DFT results

r2SCAN meta-GGA run on tetragonal Ba2LaCo2TaO8 [P4/mmm, tetragonal] finished: E_form (SOC) = -2.732 eV atom⁻¹